DFT results

According to DD-PBE0 on HSE06 geometries, vanadium (V, which isn't a vacancy) on Hf's site in monoclinic HfO2 in P21/c (charge +2, spin 1/2, about C1 symmetry, nucleus: Hf with 7 O at 2.02 to 2.25 Å, 2.2 Å from the atom with the most spin) (remark: hardly checked against measurements for such a metal; a lower, rearranged state exists; the isotropic part lacks core polarization) has a ¹⁷⁷Hf isotropic hyperfine parameter a_iso of -13.1 MHz and an axial part (A∥ − A_iso)/2 of the ¹⁷⁷Hf hyperfine tensor of -0.74 MHz.